DFT results

At the r2SCAN level, NiB (Cmcm) shows a B NQCC (absolute value) of 0.510 MHz and a highest zero-field quadrupole resonance frequency of the B nuclei of 0.272 MHz. According to r2SCAN, K2NaLiO2 (Ibam) has a Na NQCC (absolute value) of 3.93 MHz, a highest zero-field quadrupole resonance frequency of the Na nuclei of 2.05 MHz, an EFG V_zz (Li) of -0.118 ×10²¹ V/m², an asymmetry parameter of the electric field gradient at Li of 0.88, a Li NQCC (absolute value) of 0.114 MHz and a highest zero-field quadrupole resonance frequency of the Li nuclei of 0.064 MHz. At the r2SCAN level, Hf5Ga3B (P63/mcm) shows a B NQCC (absolute value) of 0.774 MHz and a highest zero-field quadrupole resonance frequency of the B nuclei of 0.387 MHz. According to r2SCAN+U, Na2NiRhF8 (Cmmm) has a Ni NQCC (absolute value) of 55.4 MHz, a highest zero-field quadrupole resonance frequency of the Ni nuclei of 27.7 MHz, an EFG V_zz (Rh) of -19.8 ×10²¹ V/m² and an asymmetry parameter of the electric field gradient at Rh of 0.35. According to r2SCAN, FeRhAl2 (P4/mmm) has an Al NQCC (absolute value) of 2.12 MHz and a highest zero-field quadrupole resonance frequency of the Al nuclei of 0.637 MHz. At the r2SCAN level, KNaWO2F4 (P4/nmm) shows a Na NQCC (absolute value) of 3.69 MHz, a highest zero-field quadrupole resonance frequency of the Na nuclei of 1.85 MHz, an EFG V_zz (W) of -109 ×10²¹ V/m², an asymmetry parameter of the electric field gradient at W of 0.00, an EFG V_zz (F) of -8.51 ×10²¹ V/m² and an asymmetry parameter of the electric field gradient at F of 0.91. According to r2SCAN, CoRuP (Pnma) has a Ru NQCC (absolute value) of 49.1 MHz, a highest zero-field quadrupole resonance frequency of the Ru nuclei of 13.4 MHz, an EFG V_zz (P) of 1.59 ×10²¹ V/m² and an asymmetry parameter of the electric field gradient at P of 0.52. According to r2SCAN, RaAgO2 (P4/mmm) has an O NQCC (absolute value) of 10.7 MHz and a highest zero-field quadrupole resonance frequency of the O nuclei of 3.18 MHz. At the r2SCAN level, La2NiIn8 (P4/mmm) shows a Ni NQCC (absolute value) of 7.46 MHz and a highest zero-field quadrupole resonance frequency of the Ni nuclei of 3.73 MHz. According to r2SCAN+rVV10, KCaBeCl5 (C2/c) has a Ca NQCC (absolute value) of 3.49 MHz, a highest zero-field quadrupole resonance frequency of the Ca nuclei of 0.739 MHz, an EFG V_zz (Be) of 0.023 ×10²¹ V/m², an asymmetry parameter of the electric field gradient at Be of 0.81, a Be NQCC (absolute value) of 0.030 MHz and a highest zero-field quadrupole resonance frequency of the Be nuclei of 0.017 MHz. According to r2SCAN+U, rruffite (Ca2Cu(AsO4)2·2H2O) has a Cu NQCC (absolute value) of 98.8 MHz, a highest zero-field quadrupole resonance frequency of the Cu nuclei of 49.8 MHz, an EFG V_zz (As) of 4.93 ×10²¹ V/m², an asymmetry parameter of the electric field gradient at As of 0.40, an As NQCC (absolute value) of 37.1 MHz and a highest zero-field quadrupole resonance frequency of the As nuclei of 19.0 MHz. According to r2SCAN, Y4CoAl (C2/c) has an Al NQCC (absolute value) of 6.99 MHz and a highest zero-field quadrupole resonance frequency of the Al nuclei of 1.97 MHz. At the r2SCAN+rVV10 level, NaGa2Br3 (I4/mmm) shows a Ga NQCC (absolute value) of 4.46 MHz and a highest zero-field quadrupole resonance frequency of the Ga nuclei of 2.23 MHz. At the r2SCAN level, BaRu2Ge2B (P4/mmm) shows a Ru NQCC (absolute value) of 41.7 MHz, a highest zero-field quadrupole resonance frequency of the Ru nuclei of 11.3 MHz, an EFG V_zz (Ge) of 0.99 ×10²¹ V/m², an asymmetry parameter of the electric field gradient at Ge of 0.00, a Ge NQCC (absolute value) of 4.67 MHz and a highest zero-field quadrupole resonance frequency of the Ge nuclei of 0.778 MHz. At the r2SCAN level, Fr2RaNb2O7 (C2/m) shows a Nb NQCC (absolute value) of 93.4 MHz and a highest zero-field quadrupole resonance frequency of the Nb nuclei of 15.5 MHz. At the r2SCAN level, La5Ru3Al2 (I213) shows an Al NQCC (absolute value) of 9.23 MHz and a highest zero-field quadrupole resonance frequency of the Al nuclei of 2.77 MHz. According to r2SCAN+rVV10, C10H10BCl2F4Mo (Pmmn) has a B NQCC (absolute value) of 0.049 MHz, a highest zero-field quadrupole resonance frequency of the B nuclei of 0.027 MHz, an EFG V_zz (Cl) of 18.6 ×10²¹ V/m², an asymmetry parameter of the electric field gradient at Cl of 0.24, a Cl NQCC (absolute value) of 36.8 MHz and a highest zero-field quadrupole resonance frequency of the Cl nuclei of 18.6 MHz. According to r2SCAN, PdCuZn2 (Pmmn) has a Cu NQCC (absolute value) of 8.28 MHz, a highest zero-field quadrupole resonance frequency of the Cu nuclei of 4.63 MHz, an EFG V_zz (Zn) of 1.11 ×10²¹ V/m², an asymmetry parameter of the electric field gradient at Zn of 0.13, a Zn NQCC (absolute value) of 3.28 MHz and a highest zero-field quadrupole resonance frequency of the Zn nuclei of 0.982 MHz. At the r2SCAN level, Na2ZnTiO4 (I-4) shows a Ti NQCC (absolute value) of 6.53 MHz, a highest zero-field quadrupole resonance frequency of the Ti nuclei of 1.40 MHz, an EFG V_zz (O) of 3.38 ×10²¹ V/m², an asymmetry parameter of the electric field gradient at O of 0.11, an O NQCC (absolute value) of 2.09 MHz and a highest zero-field quadrupole resonance frequency of the O nuclei of 0.626 MHz. According to r2SCAN, Ca2ScVO6 (P21/c) has a Sc NQCC (absolute value) of 2.89 MHz, a highest zero-field quadrupole resonance frequency of the Sc nuclei of 0.608 MHz, an EFG V_zz (V) of 0.82 ×10²¹ V/m², an asymmetry parameter of the electric field gradient at V of 0.82, a V NQCC (absolute value) of 1.03 MHz and a highest zero-field quadrupole resonance frequency of the V nuclei of 0.205 MHz. At the r2SCAN level, BaCaAg (I4mm) shows a Ca NQCC (absolute value) of 1.07 MHz, a highest zero-field quadrupole resonance frequency of the Ca nuclei of 0.228 MHz, an EFG V_zz (Ag) of 1.32 ×10²¹ V/m² and an asymmetry parameter of the electric field gradient at Ag of 0.00. According to r2SCAN+rVV10, KZn2TlSb2 (P-3m1) has a Sb NQCC (absolute value) of 51.2 MHz and a highest zero-field quadrupole resonance frequency of the Sb nuclei of 15.3 MHz. According to r2SCAN, LaMoN3 (Ama2) has a Mo NQCC (absolute value) of 4.32 MHz and a highest zero-field quadrupole resonance frequency of the Mo nuclei of 1.23 MHz. According to r2SCAN+rVV10, CsTiSe2S (P-1) has a Ti NQCC (absolute value) of 11.4 MHz, a highest zero-field quadrupole resonance frequency of the Ti nuclei of 2.18 MHz, an EFG V_zz (S) of 1.54 ×10²¹ V/m², an asymmetry parameter of the electric field gradient at S of 0.80, a S NQCC (absolute value) of 2.58 MHz and a highest zero-field quadrupole resonance frequency of the S nuclei of 1.42 MHz.